Compound & System & Functional & Saddle-point distance R(Si···In) of the bond formed in the reaction [Å] & Saddle-point distance R(Si···P) of the bond formed in the reaction [Å] & Si-Si distance at the transition state (a bond that the reaction breaks) [Å] \\
\hline
clean InP(110) slab & reaction Si2H6(g) → SiH3* + SiH3* (dissociative adsorption; SiH3 goes to the In atom and SiH3 to the P atom) at two top atoms that surface each other across a trough (bare In and bare P), 1.47 nm² supercell & r2SCAN+rVV10 & 2.93 & 2.56 & 2.59 \\